compound, symmetry, case, theory, remark, result
η-Ti4Cu2O, -, "phosphorus-for-oxygen substitution (PO), 1 in 4", GAM, -, density of states within about 0.4 eV of the Fermi level 1.026 states/eV per atom; spin polarisation near the Fermi level -2.58 %; net spin moment of the cell 3.906 μB; largest spin moment on one atom 0.239 μB
HfV6Sn6 intermetallic, #191, -, r2SCAN, -, density of states within about 0.4 eV of the Fermi level 0.578 states/eV per atom
yttrium indium sulfide Y3InS, #63, -, MS1, -, density of states within about 0.4 eV of the Fermi level 0.721 states/eV per atom
Zr5ZnSn3, P63/mcm, "In substituting for Sn, 1 in 12", rVV10, -, density of states within about 0.4 eV of the Fermi level 0.759 states/eV per atom
Hf3S4Te2, P-3m1, -, rev-vdW-DF2, -, density of states within about 0.4 eV of the Fermi level 0.219 states/eV per atom
MnAl, P4/mmm, "Pb substituting for Al, 1 in 16", r2SCAN, -, density of states within about 0.4 eV of the Fermi level 0.506 states/eV per atom; spin polarisation near the Fermi level -39.26 %; net spin moment of the cell 41.3 μB; largest spin moment on one atom 2.726 μB
magnesium lanthanum rhodium germanide MgLa2Rh3Ge4, #115, -, HISS, -, density of states within about 0.4 eV of the Fermi level 0.447 states/eV per atom
hafnium platinum nickel silicide HfPt2NiSi4, #6, -, v2-sregTM, -, density of states within about 0.4 eV of the Fermi level 0.348 states/eV per atom
InBi, Cmce, "neutral In vacancy, 32-atom cell", HSEsol, -, density of states within about 0.4 eV of the Fermi level 0.479 states/eV per atom
strontium cobalt copper phosphide Sr2CoCuP2, #187, "neutral phosphorus on the copper site (PCu), 24-atom cell", HSE06, "doubtful: the run may have ended in a false, metastable or unconverged electronic or spin state", density of states within about 0.4 eV of the Fermi level 0.187 states/eV per atom; spin polarisation near the Fermi level -1.02 %; net spin moment of the cell 7.639 μB; largest spin moment on one atom 2.001 μB
gold indium bismuth antimonide Au2In2BiSb, #115, "tin-for-indium substitution (SnIn) (site 1 of 2), 25% Sn", HSE06, -, density of states within about 0.4 eV of the Fermi level 0.348 states/eV per atom
scandium silicide Sc5Si6, #10, "titanium-for-scandium substitution (TiSc) (site 2 of 3), 1 in 20", HSE06, -, density of states within about 0.4 eV of the Fermi level 0.326 states/eV per atom
In5Ga2Sn4, C2/m, "neutral Sn vacancy (8-fold site), 33-atom cell", PBEsol, -, density of states within about 0.4 eV of the Fermi level 0.472 states/eV per atom
post-perovskite CaIrO3, -, -, PBEsol, -, density of states within about 0.4 eV of the Fermi level 0.520 states/eV per atom
Sr3Ag9In2, C2/m, "La substituting for Sr (18-fold site), 1 in 6", PBEsol, -, density of states within about 0.4 eV of the Fermi level 0.450 states/eV per atom
Cu8In3Sn intermetallic, #156, "neutral indium-site vacancy (VIn) (next to 12 Cu and 4 In), 36-atom cell", HSE06, -, density of states within about 0.4 eV of the Fermi level 0.224 states/eV per atom
La4CoSb2, Cmmm, -, PBEsol, -, density of states within about 0.4 eV of the Fermi level 0.697 states/eV per atom; shear modulus (Hill average) 23.81 GPa; Young's modulus (Hill average) 62.28 GPa; highest zone-centre vibration of the computed cell 155.8 cm⁻¹; Poisson's ratio (Hill average) 0.308; longitudinal speed of sound in a polycrystal 3.456 km/s
Ba3Ga2Al3 intermetallic, #194, -, rev-vdW-DF2, -, density of states within about 0.4 eV of the Fermi level 0.468 states/eV per atom
SrRu2GeP, #107, "palladium-for-ruthenium substitution (PdRu), 1 in 10", PBEsol, -, density of states within about 0.4 eV of the Fermi level 0.383 states/eV per atom
tantalum sulfide TaS2, #166, -, r2SCAN+rVV10, -, density of states within about 0.4 eV of the Fermi level 0.437 states/eV per atom
CsCl-type RuSi, #221, "rhodium-for-silicon substitution (RhSi), 1 in 16", MS-PBEl, -, density of states within about 0.4 eV of the Fermi level 0.208 states/eV per atom
La2Pt3SnSi4, C222, -, PBEsol, -, density of states within about 0.4 eV of the Fermi level 0.296 states/eV per atom
La3Zn2 intermetallic, #139, "yttrium-for-lanthanum substitution (YLa) (13-fold site), 1 in 15", r2SCAN, -, density of states within about 0.4 eV of the Fermi level 0.985 states/eV per atom
chromium gallium carbide Cr3GaC, #63, "neutral interstitial nitrogen atom (N(i)), 30-atom cell", r2SCAN, doubtful, density of states within about 0.4 eV of the Fermi level 0.631 states/eV per atom; spin polarisation near the Fermi level 7.85 %; net spin moment of the cell 9.499 μB; largest spin moment on one atom 2.375 μB